Calculated properties

Cs<sub>3</sub>Ga<sub>2</sub>Sb<sub>3</sub> in No. 189; r²SCAN+rVV10; density 4.62 g/cm³; energy above competing phases 55 meV/atom; cohesive energy 2.59 eV/atom
Ba2CeTiO6 in Fm-3m; PBEsol; density 6.34 g/cm³; energy above competing phases 20 meV/atom